First-principles data

r²SCAN with hybrid band edges predicts that the GaN/amorphous LaO1.09N0.27 interface (remark: a learned potential made the glass; this method failed a lab check: barrier for electrons) has a ΔEc (insulator minus the semiconductor) of 0.78 eV.
r²SCAN with HSE06 band edges predicts that a VIr/H-terminated diamond (110) Schottky contact (remark: this method failed its lab check) has a barrier height ΦBn of 4.89 eV and a barrier height ΦBp of 0.41 eV.
r²SCAN+rVV10 with HSE06 band edges gives orthorhombic W2C (101) on top of trigonal CaZn2As2 (0001) (remark: this method failed a lab check: a barrier's change between two metals on one substrate) a barrier height ΦBn of 0.83 eV and a barrier height ΦBp of 0.38 eV.
r²SCAN+rVV10 with HSE06 band edges predicts that a Pt (111)/MgTiO3 (0001) stack has a barrier height ΦBn of 3.20 eV.
r²SCAN with HSE06 band edges predicts that a TaB2/CdSe (0001) Schottky contact (remark: this method failed a lab check: a barrier's change between two contacts on one III–V crystal; this method failed a lab check: a barrier's change between two nitrides or other such compounds on Si or Ge) has a barrier height ΦBn of -0.45 eV and a barrier height ΦBp of 1.86 eV.
r²SCAN+rVV10 with HSE06 band edges gives trigonal IrGe4 (0001) on top of cubic K2Pt (111) (remark: this method failed a lab check: a barrier's change between two metals on one substrate) a barrier height ΦBn of 0.22 eV and a barrier height ΦBp of 1.61 eV.
r²SCAN with HSE06 band edges gives a Mo5Si3/GaSb (001) Schottky contact (remark: this method failed its lab check) a barrier height ΦBn of 0.39 eV and a barrier height ΦBp of 0.15 eV.
r²SCAN+rVV10 with HSE06 band edges gives an In (101)/Li2SiO3 (100) stack a barrier height ΦBn of 3.04 eV.
r²SCAN with hybrid band edges gives the SiGe/amorphous Si0.8Mg0.2O1.8 interface (remark: a learned potential made the glass; this method failed its lab check) a ΔEc (insulator minus the semiconductor) of 2.839 eV and a ΔEv (barrier for holes from the semiconductor into the insulator) of 4.987 eV.
r²SCAN with hybrid band edges gives the GaN/amorphous LuTaO4 interface (remark: a learned potential made the glass; this method failed a lab check: barrier for electrons) a ΔEc (insulator minus the semiconductor) of 1.678 eV.
r²SCAN+rVV10 with HSE06 band edges gives single-layer MoS2 in contact with Ni (111) (remark: this method failed a lab check: a barrier's change between two contacts, against spectra) a barrier height ΦBn of 0.784 eV and a barrier height ΦBp of 1.293 eV.
r²SCAN+rVV10 with HSE06 band edges predicts that rhombohedral HgIn (01-12) on top of rhombohedral Ba3W2O9 (01-12) (remark: this method failed a lab check: a barrier's change between two metals on one substrate) has a barrier height ΦBn of 1.14 eV and a barrier height ΦBp of 3.78 eV.
r²SCAN+rVV10 with HSE06 band edges predicts that hexagonal Cd (10-10) on top of tetragonal ZnGeP2 (101) (remark: this method failed a lab check: a barrier's change between two metals on one substrate) has a barrier height ΦBn of 1.14 eV and a barrier height ΦBp of 0.73 eV.
r²SCAN with HSE06 band edges gives a LaTe/Si (001) Schottky contact (remark: this method failed its lab check) a barrier height ΦBn of 0.32 eV and a barrier height ΦBp of 0.79 eV.
r²SCAN+rVV10 with HSE06 band edges gives P63/mmc Ti(0001) on I41/a HfGeO4(001) (remark: this method failed a lab check: a barrier's change between two metals on one substrate) a barrier height ΦBn of 1.73 eV and a barrier height ΦBp of 4.52 eV.
r²SCAN with HSE06 band edges predicts that a C49-TiSi2/Si (001) Schottky contact, with O segregation (remark: this method failed its lab check) has a barrier height ΦBn of 0.66 eV and a barrier height ΦBp of 0.46 eV.
r²SCAN+rVV10 with HSE06 band edges predicts that cubic ThN (111) on top of hexagonal MoTe2 (0001) (remark: this method failed a lab check: a barrier's change between two metals on one substrate) has a barrier height ΦBn of 0.28 eV and a barrier height ΦBp of 0.93 eV.
r²SCAN with HSE06 band edges gives a ScCo/H-terminated diamond (110) Schottky contact (remark: this method failed its lab check) a barrier height ΦBn of 4.28 eV and a barrier height ΦBp of 1.02 eV.
r²SCAN with HSE06 band edges gives a Ti5Si3/H-terminated diamond (111) Schottky contact (remark: this method failed its lab check) a barrier height ΦBn of 4.77 eV and a barrier height ΦBp of 0.52 eV.
r²SCAN with hybrid band edges predicts that the GaN/amorphous PScO4 interface (remark: a learned potential made the glass; this method failed a lab check: barrier for electrons) has a ΔEc (insulator minus the semiconductor) of 3.432 eV.
DFT-r2SCAN predicts that Sn impurity on a mixed (Ge,Si) site at the interface between NiSi0.5Ge0.5(010) and Si0.5Ge0.5(001) (1.62×10¹⁴ per cm²) (remark: an idealized interface; this method failed its lab check) has a Schottky barrier height for electrons, φBn of 0.51 eV and a ΦBp of 0.09 eV.
r²SCAN with HSE06 band edges gives a Cd/Ga2AsP (110) Schottky contact (remark: this method failed a lab check: a barrier's change between two contacts on one III–V crystal; this method failed a lab check: a barrier's change between two nitrides or other such compounds on Si or Ge) a barrier height ΦBn of 1.24 eV and a barrier height ΦBp of 0.57 eV.
r²SCAN with HSE06 band edges predicts that PtSb on GaN(000-1) (remark: this method failed its lab check) has a barrier height ΦBn of 1.82 eV and a barrier height ΦBp of 1.33 eV.
r²SCAN with HSE06 band edges predicts that a FeAl/α-Ga2O3 (0001) Schottky contact (remark: this method failed its lab check) has a barrier height ΦBn of -0.06 eV and a barrier height ΦBp of 4.69 eV.